Calculated properties

## O vacancy in a stack of orthorhombic Hf0.5Zr0.5O2 between TiN(111) electrodes, distance to the outermost electrode plane 1.1 Å, interface 1, neighbours: 3 Ti, 1 Zr, sheet density 6.3×10¹³ cm⁻²
LAK results
remark: one site in one model
change in the electrode's Bader electron count caused by the defect: 0.77

## N substituting for O in a TiN(001)/monoclinic ZrO2(010)/TiN(001) stack carrying 5.5 extra O atoms per nm², distance to the outermost electrode plane 0.7 Å, interface 1, neighbours: 1 Ti, 2 Zr, sheet density 9.2×10¹³ cm⁻²
DFT-PBEsol results
remark: one site in one model; the defect moves or rebonds away from this site; includes another atom's leaving its site
change in the electrode's Bader electron count caused by the defect: 0.13
charge state of the N atom by Bader charge partitioning: -0.91 e

## N_O in the TiN(111)/a-HfO2/TiN(111) stack with 5.2 excess O per nm², distance to the outermost electrode plane 1.3 Å, interface 1, neighbours: 1 Hf, 3 Ti, sheet density 8.6×10¹³ cm⁻²
DFT-PBEsol results
remark: one site in one model
change in the electrode's Bader electron count caused by the defect: -0.24
charge state of the N atom by Bader charge partitioning: -1.67 e

## H_O in W(110)/m-HfO2(010)/W(110) (O excess of 5.6 nm⁻²), distance to the outermost electrode plane 1.8 Å, interface 1, neighbours: 2 Hf, 2 W, sheet density 9.4×10¹³ cm⁻²
DFT-PBEsol results
remark: one site in one model
change in the electrode's Bader electron count caused by the defect: 0.75
charge state of the H atom by Bader charge partitioning: -0.54 e